Calculated properties

O interstitial near the amorphous ZrO₂/amorphous Al₂O₃ interface, d = 2.6 Å into a-Al₂O₃ (interface 2), coordination 2 Al + 1 O for charge +2 and 3 Al for charge -2, Fermi level at the a-ZrO₂ valence-band maximum, μ from O₂ molecules; HSE (remark: one site in one model; not checked against measurements); E_f (q = +2): -1.17 eV; E_f (q = +1): 0.34 eV; E_f (q = 0): 1.18 eV
RhAl in Pm3̄m, vacancy-mediated migration of Cd, replacing rhodium, with a rhodium-site vacancy as its partner; PBEsol on r²SCAN geometries (remark: the same calculation in r2SCAN missed its lab check; may not be converged with the cell's size; an upper bound); Ea for diffusion at constant cv: 3.26 eV
MgZnO₂ in Pmc2₁, Au incorporated on the Zn sublattice, ordered alloy; DD-RSH-CAM (remark: spin-orbit coupling matters here, and is left out; less sure for a partly filled d or f shell; the host's gap may be too wide; this method missed its lab check); ε(2+/+) − Ev: 1.87 eV; Ec − ε(2+/+): 3.86 eV; ε(+/0) − Ev: 2.55 eV; Ec − ε(+/0): 3.18 eV; ε(0/−) − Ev: 3.40 eV; Ec − ε(0/−): 2.33 eV
beta-Ga₂O₃, F-Be pair (F_O–Be_Ga), q = 0, Ga (4-fold) and O (3-fold) sites, Cs symmetry; PBEsol at r²SCAN's lattice; average distance between the defect Be atom and 3 neighboring O atoms: 1.597 angstrom; average distance between the defect F atom and 2 neighboring Ga atoms: 2.043 angstrom
thermal ALD of NiSi on Ni/Si-terminated NiSi(010) (axes b < a < c) from Ni(iPr-amd)2, then Si2Cl6, then H2, doses: 10 Pa for 2 s then 100 Pa for 10 s then 100 Pa for 10 s, with 5 s purges, iPr-amd: N,N'-diisopropylacetamidinate; a mean-field microkinetic model on optB88-vdW//rev-vdW-DF2 (worse than guessing on published processes) (remark: this model missed its lab check; growth from the precursor alone may be false; the precursor already loosens a ligand as it lands; the model has no sink for the precursor's carbon, so any that stays limits growth; saturation is unsure, as dense layers rebuild the surface; no growth of NiSi, with solid Si3N4 favoured; that may be false, as this functional puts deposition too far uphill); net Ni growth per cycle at 100 °C: 0.00 atoms/nm²; net Si growth per cycle at 100 °C: 0.00 atoms/nm²; net Ni growth per cycle at 200 °C: 0.00 atoms/nm²; net Si growth per cycle at 200 °C: 0.00 atoms/nm²
fluorine atom adsorbed on the (101̄1) surface of ruthenium, F coverage 1.5 atoms/nm², lowest-energy site; rev-vdW-DF2; vibrational wavenumber of F in the frozen host (lowest of its three modes): 111 cm-1; F vibrational frequency (second highest of three modes, frozen lattice): 138 cm-1; highest of the three vibrational frequencies of F (host atoms fixed): 360 cm-1
wurtzite AlN(0001) capacitor with short-circuited Pt(111) electrodes, 8 cation planes thick, fcc Pt strained to fit the film, abrupt single-domain model, with 1/3 N removed and 1/3 O added for each outermost cation at its top interface, polarized away from the top interface, at the interface that the polarization points away from; r²SCAN+rVV10 (remark: not checked against measurements; an electrode reconstructed); largest outward offset of the film's O from its terminal cation layer: 0.25 angstrom
α-quartz SiO₂, Cd incorporated on the Si sublattice, charge +2, spin 2, about C2 symmetry, nucleus: Si with 4 O at 1.60 to 1.63 Å, 3.59 Å from the atom with the most spin, mean of 2 alike; DD-PBE0 on HSE06 geometries (remark: a lower, rearranged state exists; the ground state is unsure); ∫(ρ↑ − ρ↓) dV over the atom's Voronoi cell: 0.000 electrons
(1̄11)-oriented monoclinic HfO₂ with a hydroxylated surface holding 2.3 terminal OH, 2.3 bridged OH and 2.3 H₂O per square nanometre, O atom (bonded to H and C, and to Hf of the surface) of intact adsorbed EtOH, surface coverage 0.76 nm⁻²; HSE06 ΔSCF on r²SCAN+rVV10 geometries (remark: not checked against measurements); O 1s binding energy shift referenced to O bonded to H and C in gaseous ethanol: -0.36 eV
amorphous Ga-Zn mixed oxide with a molar Ga-to-Zn ratio of 1:2, O atom (bonded to 1 Ga and 3 Zn at 1.88 to 2.13 Å), quenched sample no. 3, free of defects; r²SCAN (remark: such values missed their lab check; a learned potential made the glass); NQCC C_Q for ¹⁷O: -3.06 MHz; quadrupolar asymmetry parameter ηQ: 0.59
product complex for the gas-phase ligand-exchange reaction CoCl₂ + SiH₂I₂ → CoClI + SiH₂ClI, quartet state; ωB97X-D3(BJ); relative entropy at 298 K and 1 bar (vs. separated reactants): -140.1 J/(mol K); d(Co–I) of the additional bond between the reactants: 2.67 angstrom; Mayer bond order of the additional Co–I bond between the two reactants: 0.52; Hirshfeld charge of the first reactant fragment: -0.09 e; fragment spin population of reactant 1: 2.77
substitutional B on the Ta site in amorphous Ta₄₀W₃₅Si₂₅, mean across local environments, one per site; PBEsol on r²SCAN geometries (remark: not checked against measurements; a learned potential made the glass; only 1 site gave a value; sites were chosen for an easy hop of the host's atom); Em into a neighbouring V_Ta: 0.72 eV